Computed values

Formula	Space group	System	Functional	Remark	Result
CoSe	I4/m	-	hybrid DFT (HSE06)	-	electronic density of states near the Fermi level (within about 0.2 eV) 0.766 states/eV per atom
trigonal Pd2NiSi2	P3m1, trigonal	-	DFT (r2SCAN)	-	electronic density of states near the Fermi level (within about 0.2 eV) 0.610 states/eV per atom
tetragonal La3Mg4Lu	P4/mmm, tetragonal	-	DFT-PBEsol	-	electronic density of states near the Fermi level (within about 0.2 eV) 0.994 states/eV per atom
orthorhombic BaMn2NP	Cmcm, orthorhombic	-	mBEEF	not the ground state	electronic density of states near the Fermi level (within about 0.2 eV) 0.727 states/eV per atom; spin polarization near EF 2.67 %
tetragonal CrPt4PdP	P4/mmm, tetragonal	-	DFT-PBEsol	-	electronic density of states near the Fermi level (within about 0.2 eV) 0.801 states/eV per atom; spin polarization near EF 83.96 %; largest on-site spin moment 3.035 μB
Fe3Co	P2/m	-	BEEF-vdW	-	electronic density of states near the Fermi level (within about 0.2 eV) 0.485 states/eV per atom; average band velocity magnitude at EF 4.436 10⁵ m/s; spin polarization near EF -34.90 %; largest on-site spin moment 2.563 μB
Cs2LiVI6	P-3m1	-	PBEsol+SOC	-	electronic density of states near the Fermi level (within about 0.2 eV) 0.686 states/eV per atom; largest on-site spin moment 1.983 μB; highest atom-resolved orbital moment mL in absolute value 0.110 μB
tetragonal Pu2Pd2In	P4/mbm, tetragonal	-	DFT-PBEsol	not the ground state	electronic density of states near the Fermi level (within about 0.2 eV) 3.423 states/eV per atom; spin polarization near EF 82.62 %; Hill-averaged shear modulus GH 30.83 GPa; VRH-averaged elastic modulus E 83.42 GPa; C11 124.0 GPa; C12 72.50 GPa
NbCo2Pt	P4/mmm	-	r2SCAN-L	-	electronic density of states near the Fermi level (within about 0.2 eV) 0.358 states/eV per atom; average band velocity magnitude at EF 3.450 10⁵ m/s; spin polarization near EF -68.46 %; largest on-site spin moment 0.646 μB
rhombohedral PdAlSn	R3m, rhombohedral	cell parameters taken from PdInSn	MS-PBEl	-	electronic density of states near the Fermi level (within about 0.2 eV) 0.478 states/eV per atom; average band velocity magnitude at EF 7.045 10⁵ m/s
TiPtGe	P21/m	-	DFT (LDA)	-	electronic density of states near the Fermi level (within about 0.2 eV) 0.719 states/eV per atom
trigonal CaYLi2Ga2	P-3m1, trigonal	-	DFT (LDA)	-	electronic density of states near the Fermi level (within about 0.2 eV) 0.724 states/eV per atom